Simulation summary

crystal	system	theory	remark	¹⁷O a_iso [MHz]	¹⁷O HFC tensor principal value of least magnitude [MHz]	oxygen-17 principal hyperfine parameter A of intermediate magnitude [MHz]	principal ¹⁷O hyperfine coupling constant of largest magnitude [MHz]
melt-quenched amorphous InGaZnO4 (quench rate 270 K/ps)	O atom (neighbours Zn at 2.03 Å (which has 5 O), In at 2.09 Å (4 O), Zn at 2.20 Å (5 O), In at 2.21 Å (6 O); 3.37 Å from the defect) at an O vacancy holding one H (charge 0; as H on metal; the missing O was bonded to 1 In, 1 Ga and 2 Zn; nearest metals Ga at 1.8 Å, Zn at 1.9 Å, Zn at 2.2 Å, In at 2.4 Å and Zn at 3.4 Å)	r2SCAN	not checked against measurements; a learned potential made the glass; it may ionize in a larger cell; this form is never the stable one in HSE06	-35.8	-26.8	-26.8	-53.9
amorphous Ga-Zn mixed oxide with a molar Ga-to-Zn ratio of 1:2	O atom (neighbours Zn at 1.92 Å (which has 3 O), Zn at 1.95 Å (4 O), Zn at 1.97 Å (4 O), Zn at 2.10 Å (4 O); 2.84 Å from the defect) at an O vacancy holding one H (charge 0; as H on metal; the missing O was bonded to 4 Zn; nearest metals Zn at 1.5 Å, Zn at 1.6 Å, Zn at 1.8 Å, Zn at 2.4 Å and Zn at 3.5 Å)	HSE06 on r2SCAN geometries	not checked against measurements; a learned potential made the glass; this form is never the stable one in HSE06	-45.3	-34.4	-34.8	-66.8